Formula, Symmetry, System, Theory, ΔHf [eV atom⁻¹]
Hf4Bi3Te, P-6m2, -, r2SCAN+rVV10, -0.3
Li60BiTa11O60, C2/m, -, r2SCAN, -2.5
TaVMo2B4, Cm, -, r2SCAN, -0.7
ordered WTe0.5S1.5, Imm2, -, r2SCAN+rVV10, -0.7
HfTi2O6, P21/c, no spin, r2SCAN, -3.5
Mn2FeCo, F-43m, -, r2SCAN, 0.0
CuAu-I Ga0.5Al0.5As, -, -, HSE06, -0.5
Ti2NbGe2, P4/mbm, -, r2SCAN, -0.7